First-principles data

| Crystal | Symmetry | Case | Functional | Result | measured |
|---|---|---|---|---|---|
| Al2 O1 Sr6 | Fm-3m | - | r²SCAN | near-Fermi-level density of states (DOS, window half-width ≈ 0.2 eV) 1.156 states/eV per atom | - |
| CrCo4Ga3 | P4/mmm | - | HSE06 | net magnetization 0.7 μ_B/atom | CoCr0.25Ga0.75 (alloy): saturation moment per atom 0.35 μB (0 K, quenched, bulk magnetic measurements) |
| As2 Ba3 Bi1 Na3 | P-62m | at 3 GPa | WC | V/N 29 A^3/atom | - |
| Nb1 Ni2 Ti1 Zn2 | P-3m1 | -0.75% biaxial strain in the (0001) plane | r²SCAN | near-Fermi-level density of states (DOS, window half-width ≈ 0.2 eV) 0.450 states/eV per atom; energy relative to the unstrained structure 1.969 meV per atom; ⟨σ∥⟩ (tension positive) -2.804 GPa | - |
| NpP | P63/mmc | - | PBEsol | softest optical mode frequency at q = 0 (negative if unstable) 84.38 cm⁻¹ | - |
| V2Ni7 | C2/m | - | SevenNet-l3i5 (machine-learned potential) | softest optical mode frequency at q = 0 (negative if unstable) -71.95 cm⁻¹ | - |
| Co1 Ga3 Ti4 | P4/mmm | - | PET-OMat-S (machine-learned potential) | elastic stiffness c44 69.79 GPa; Hill-averaged Poisson ratio 0.320; speed of sound (longitudinal, polycrystalline) 5.421 km s⁻¹; transverse sound velocity vt of the polycrystalline aggregate 2.791 km s⁻¹; θD^el 376.3 K | - |
| Se6 Sn2 W1 | P-6m2 | on the lattice of WMo2Se6 | r2SCAN+rVV10 | near-Fermi-level density of states (DOS, window half-width ≈ 0.2 eV) 0.195 states/eV per atom | - |
| La1 S2 Sc5 Se3 Si1 | Cm | - | PBEsol | formation enthalpy -1.7 eV per atom | - |
| ordered HfSi1.25Ge0.75 | Cm | - | PBEsol | θD^el 409.8 K | - |
| Au1 Co1 Cu4 Sn6 | P-3m1 | - | r²SCAN | near-Fermi-level density of states (DOS, window half-width ≈ 0.4 eV) 0.412 states/eV per atom | - |
| Ag1 Cu3 In2 Ni2 | R3m | - | HSE06 | formation enthalpy 0.0 eV per atom | - |